Simulation summary

Si: the Si(001) surface with 1 Cl and 2 H added, structure eaa5bb by PBEsol → total energy change from the initial state -1.13 eV